1. Hf1 S4 Sn1 (space group C2/m), Ti-on-Sn substitution (Ti_Sn), on 1 of 6 sublattice sites: HSE06+D3(BJ) (remark: doubtful: it includes the strain energy of another functional's geometry) substitution energy -2.86 eV